Relaxed structures from a DFT study of the gas-phase ligand exchange NiH(tmeda)Cl + SiH4 → NiH2(tmeda) + SiH3Cl; tmeda: tetramethylethylenediamine

They can include metastable forms and fragments. Learned potentials proposed many of the starting structures.

The products' complex (6 C, 1 Cl, 21 H, 2 N, 1 Ni and 1 Si atoms, triplet), relaxed in ωB97X-D3(BJ):
32
pbc="F F F"
Ni -1.132 0.313 0.471
C 0.66 2.745 0.119
H -0.004 3.256 0.828
H 0.181 2.798 -0.866
H 1.637 3.265 0.089
N 0.826 1.346 0.531
C 1.441 1.291 1.864
H 0.8 1.824 2.582
H 1.531 0.247 2.196
H 2.442 1.761 1.867
C 1.621 0.586 -0.449
H 2.013 -0.308 0.056
H 2.495 1.174 -0.789
C 0.774 0.175 -1.645
H 0.345 1.068 -2.121
H 1.403 -0.334 -2.399
N -0.349 -0.688 -1.231
C -1.394 -0.715 -2.266
H -2.234 -1.324 -1.908
H -1.007 -1.143 -3.21
H -1.76 0.305 -2.436
C 0.103 -2.061 -0.957
H 0.54 -2.521 -1.863
H -0.752 -2.663 -0.628
H 0.849 -2.073 -0.153
Cl -0.249 -2.688 3.468
H -1.933 1.485 -0.225
Si -1.596 -1.634 2.076
H -2.437 -0.747 0.882
H -0.343 -0.85 1.643
H -2.011 -2.861 1.362
H -2.458 -1.028 3.113

The products' complex (6 C, 1 Cl, 21 H, 2 N, 1 Ni and 1 Si atoms, triplet), relaxed in ωB97X-V:
32
pbc="F F F"
Ni -1.12 0.295 0.483
C 0.654 2.744 0.143
H -0.007 3.246 0.864
H 0.169 2.81 -0.839
H 1.631 3.266 0.114
N 0.826 1.338 0.537
C 1.465 1.276 1.861
H 0.835 1.801 2.595
H 1.569 0.229 2.185
H 2.464 1.753 1.848
C 1.62 0.598 -0.462
H 2.034 -0.297 0.029
H 2.481 1.202 -0.81
C 0.76 0.185 -1.65
H 0.315 1.077 -2.117
H 1.383 -0.316 -2.417
N -0.35 -0.692 -1.225
C -1.402 -0.727 -2.257
H -2.232 -1.354 -1.901
H -1.011 -1.143 -3.206
H -1.785 0.289 -2.42
C 0.124 -2.065 -0.973
H 0.556 -2.507 -1.891
H -0.72 -2.685 -0.642
H 0.882 -2.078 -0.178
Cl -0.294 -2.659 3.501
H -1.908 1.461 -0.217
Si -1.621 -1.621 2.08
H -2.426 -0.726 0.859
H -0.358 -0.834 1.649
H -2.026 -2.853 1.363
H -2.507 -1.011 3.095

The products' complex (6 C, 1 Cl, 21 H, 2 N, 1 Ni and 1 Si atoms, triplet), relaxed in ωB97X-D3(BJ):
32
pbc="F F F"
Ni 0.663 0.95 0.1
C 0.914 -2.044 -0.202
H 0.695 -2.983 -0.744
H 0.443 -2.074 0.788
H 1.997 -1.965 -0.052
N 0.444 -0.877 -0.963
C 1.17 -0.799 -2.24
H 0.983 -1.697 -2.858
H 2.247 -0.719 -2.039
H 0.855 0.103 -2.78
C -1.01 -0.938 -1.202
H -1.304 -1.942 -1.564
H -1.241 -0.218 -1.999
C -1.792 -0.585 0.054
H -2.876 -0.707 -0.13
H -1.524 -1.275 0.866
N -1.485 0.783 0.503
C -2.229 1.782 -0.275
H -3.318 1.679 -0.108
H -1.905 2.787 0.024
H -2.005 1.675 -1.342
C -1.778 0.947 1.931
H -2.854 0.798 2.144
H -1.494 1.962 2.244
H -1.184 0.232 2.515
Cl 4.97 0.671 1.024
H 0.519 1.95 -1.12
Si 2.845 0.528 1.451
H 1.086 0.356 1.639
H 2.768 1.626 2.437
H 2.526 0.869 -0.013
H 2.877 -0.875 1.913

The products' complex (6 C, 1 Cl, 21 H, 2 N, 1 Ni and 1 Si atoms, triplet), relaxed in ωB97X-V:
32
pbc="F F F"
Ni 0.671 0.94 0.11
C 0.907 -2.063 -0.213
H 0.685 -2.994 -0.77
H 0.431 -2.106 0.776
H 1.993 -1.995 -0.057
N 0.448 -0.881 -0.962
C 1.171 -0.807 -2.243
H 0.97 -1.703 -2.863
H 2.252 -0.742 -2.047
H 0.865 0.1 -2.781
C -1.008 -0.936 -1.204
H -1.306 -1.94 -1.568
H -1.237 -0.213 -2.001
C -1.791 -0.581 0.054
H -2.878 -0.695 -0.133
H -1.53 -1.277 0.866
N -1.474 0.785 0.507
C -2.218 1.79 -0.269
H -3.308 1.688 -0.101
H -1.893 2.795 0.034
H -1.995 1.687 -1.339
C -1.78 0.945 1.936
H -2.859 0.796 2.136
H -1.498 1.959 2.257
H -1.193 0.225 2.524
Cl 4.969 0.721 1.02
H 0.526 1.934 -1.104
Si 2.849 0.547 1.454
H 1.078 0.355 1.633
H 2.753 1.639 2.447
H 2.508 0.886 -0.01
H 2.893 -0.86 1.912
